First-principles data

Formula, Space group, experimental value, Theory, Remark, Result
Cd2Cl6V, "R-3, No. 148", -, r²SCAN+U+rVV10, -, zz component of the Cl electric-field-gradient tensor in its principal axis system 7.38 ×10²¹ V/m²; EFG asymmetry parameter η at the Cl site 0.57; magnitude of e²qQ/h at the Cl site 14.6 MHz; highest-frequency Cl NQR line 7.68 MHz
O4WY, "C2, No. 5", -, HSE06 hybrid DFT, -, maximum absolute site-projected moment within W spheres 0.79 μ_B
MgPd5Si2Y, "P4/mmm, No. 123", -, r2SCAN meta-GGA, -, spectral width of the hyperbolic regime 0.00 eV; interband ε2 averaged over 800–2500 nm 29
C17H15NO5, P-1, -, r²SCAN+rVV10 shifted to the HSE06 gap, -, direct absorption onset at α = 1 μm⁻¹ 3.44 eV; theoretical excess of the optical onset over the energy gap 0.00 eV; direct absorption onset at α = 10 μm⁻¹ 3.44 eV; direct optical absorption coefficient α at λ = 589 nm 0.00 per μm; maximum theoretical PV efficiency for a 0.5-micrometer-thick absorber (direct absorption only) 1.5 %
Au2Cs3H6K, "P-3m1, No. 164", -, r²SCAN+rVV10, -, effective hole mass parallel to the ab plane 0.85 m₀; hole effective mass along c 1.2 m₀
defect-spinel Al2S3, -, Al2S3 (P61): band gap = 4.1 eV, HSE06 hybrid DFT, -, theoretical band gap with SOC 2.59 eV
NiCu3Au4, Pmmm, -, r2SCAN meta-GGA, -, intensity reflection coefficient at 450 nm 56 %; intensity reflection coefficient at 550 nm 65 %; intensity reflection coefficient at 633 nm 71 %; intensity reflection coefficient at 650 nm 72 %
As2BaNiRu, "I-4m2, No. 119", -, r2SCAN meta-GGA, -, bulk resistivity times mean free path along the axis where the product is largest 25.9 ×10⁻¹⁶ Ω m²; degree of transport spin polarisation 2 %
Ca2K2O7Si2, "P-31m, No. 162", -, r2SCAN meta-GGA, -, zz component of the K electric-field-gradient tensor in its principal axis system -3.51 ×10²¹ V/m²; EFG asymmetry parameter η at the K site 0.00; magnitude of e²qQ/h at the K site 5.12 MHz; highest-frequency K NQR line 2.56 MHz; zz component of the Ca electric-field-gradient tensor in its principal axis system -0.78 ×10²¹ V/m²; EFG asymmetry parameter η at the Ca site 0.00
CoHfZr2, "Cmcm, No. 63", -, r2SCAN meta-GGA, -, mean Bader charge on hafnium atoms 0.62 e; mean Bader charge on zirconium atoms 0.64 e; mean Bader charge on cobalt atoms -1.91 e
CuLa2NP, "P2_1/m, No. 11", -, r2SCAN meta-GGA, -, interband ε2 at 3 eV 8.0; interband ε2 at 5 eV 8.1
NbVPt2, P4/mmm, -, r2SCAN meta-GGA, -, bulk resistivity times mean free path along the axis where the product is largest 10.1 ×10⁻¹⁶ Ω m²
Zr2TaRh3, Immm, -, r2SCAN meta-GGA, -, interband ε2 at 3 eV 17; interband ε2 at 5 eV 15
FeNbPd14, "P4/mmm, No. 123", -, r2SCAN meta-GGA, -, formation energy per atom -0.2 eV/atom
C14H11NO4, C2/c, -, r²SCAN+rVV10, -, formation energy per atom -0.3 eV/atom
IrLi4O6Ru, "C2, No. 5", -, r2SCAN meta-GGA, -, shortest Ru–O distance 1.99 angstrom; shortest Ir–O distance 2.04 angstrom; shortest Li–O distance 2.06 angstrom
Ga3Rh2RuSc3, "P-62m, No. 189", -, r2SCAN meta-GGA, -, plasma energy ħω_p 3.47 eV; √⟨v_F²⟩ 3.14 ×10⁵ m/s; ρ0λ product 14.4 ×10⁻¹⁶ Ω m²; lowest free-carrier plasma energy 3.14 eV; maximum plasma energy ħω_p 4.04 eV; ρ0λ along the best axis 12.4 ×10⁻¹⁶ Ω m²
Y2Zr, "I4/mmm, No. 139", -, r2SCAN meta-GGA, -, modulus of rigidity (G) 22.0 GPa; Young's modulus E 56.0 GPa; Poisson coefficient 0.27; density 5.00 g cm⁻³; K 40.2 GPa; universal anisotropy 1.8
CuGaHfSe3, "Cmcm, No. 63", -, r2SCAN meta-GGA, -, shortest Cu–Se distance 2.39 angstrom; shortest Hf–Se distance 2.69 angstrom; shortest Ga–Se distance 3.06 angstrom
K2PuScTe4, "P2/m, No. 10", -, r²SCAN+rVV10 shifted to the HSE06 gap, -, theoretical excess of the optical onset over the energy gap 0.24 eV; direct absorption onset at α = 10 μm⁻¹ 2.58 eV; direct optical absorption coefficient α at λ = 589 nm 1.3 per μm; maximum theoretical PV efficiency for a 0.5-micrometer-thick absorber (direct absorption only) 20.8 %
UPtGe, Imm2, -, r2SCAN meta-GGA, "metallic, and in good metals electrons carry most of the heat", ratio of bulk modulus to shear modulus 2.33; longitudinal speed of sound 3.69 km/s; transverse sound velocity 1.93 km/s; average sound velocity 2.15 km/s; Debye temperature (ΘD) 236 K; minimum phonon thermal conductivity 0.57 W/m·K
Pd8Sn2Se, C2/m, -, r2SCAN meta-GGA, -, mean Pd Bader volume 16.8 Å^3; mean Sn Bader volume 15.8 Å^3; mean Se Bader volume 15.6 Å^3
fluorite NpO2, -, -, r2SCAN meta-GGA, -, hole effective density of states (Nv) at room temperature 5.1e+20 per cm³; energy separation to the next valence band of the same spin 0.00 eV; energy separation between the spin-up and spin-down valence-band maxima 2.21 eV
Co2Se3Te, "C2/m, No. 12", -, r²SCAN+rVV10, -, ε1 at 633 nm 2.3; imaginary relative permittivity (2nk) at 633 nm 17